DFT results

NiPd2Te2 (Ibam) was studied in r²SCAN, where its elastic shear modulus equals 27 GPa and its E-modulus equals 75 GPa.
Al31BN32 (P-43m) was studied in r²SCAN, where its elastic shear modulus equals 134 GPa and its E-modulus equals 333 GPa.